MgO (magnesium monoxide), Zr_Mg, charge +1, 1 unpaired electron / HSE06 / distance from Zr to O (the 2 nearest O): 2.10 Å / stretching force constant between Zr and O (the 2 nearest O): 6.7 eV/Å² / distance from Zr to O (the 3rd to 6th nearest O): 2.18 Å / stretching force constant between Zr and O (the 3rd to 6th nearest O): 7.1 eV/Å²